formula & space group & system & functional & remark & result \\
\hline
YNi$_2$Ga$_2$C & P4/mmm & - & HISS & - & lowest ω$_{opt}$(Γ) (< 0 if imaginary) 108.0 cm^-1 \\
CoNi2AgAl4 & P4/mmm & - & r2SCAN & - & average volume per atom 13 A^3/atom \\
YTlSe$_2$ & P6$_3$/mmc & +1% biaxial strain in the (0001) plane & r2SCAN & - & lowest ω$_{opt}$(Γ) (< 0 if imaginary) 32.95 cm^-1; direction-averaged optical dielectric constant 7.126; static refractive index n(0) averaged over directions 2.670; extraordinary minus ordinary refractive index 0.121 \\
Mn2IrB2 & Cmmm & - & r2SCAN & without LO-TO splitting & highest Γ-point phonon frequency 773 cm^-1 \\